| compound | symmetry | functional | result |
|---|---|---|---|
| BeHfTe | Cmcm | r²SCAN+rVV10 | ΔHf -0.66 eV atom⁻¹ |
| Ti7O13 | C2/m | r2SCAN | compression modulus 172 GPa |